{"compound": "Sn7GeS2Se4Te2", "space_group": "I4mm", "method": "r2SCAN meta-GGA", "remark": "doubtful: it includes the strain energy of another functional's geometry", "E_mix (ref. Sn4SSe2Te and Ge4SSe2Te, both P4mm) [meV/atom]": 9.757}
{"compound": "Sn3Ge5S2Se4Te2", "space_group": "I4mm", "method": "DFT-LDA", "remark": "doubtful: it includes the strain energy of another functional's geometry", "E_mix (ref. Sn4SSe2Te and Ge4SSe2Te, both P4mm) [meV/atom]": -1.808}